Simulation summary

Formula	Case	Theory	Length of its Br-Si bond to the surface (before the kick) [Å]	Bader charge of the kicked Br (before the kick) [e]
(111) face of silicon with Br at a coverage of 7.8 nm⁻² substituting for H in an original termination of one H per outermost atom	recoil ejection of Br from the surface, outermost Br atom with 1 Br-Si bond to the surface, recoil along the outward surface normal, 1.15 nm² cell, 0 K	r2SCAN	2.23	-0.64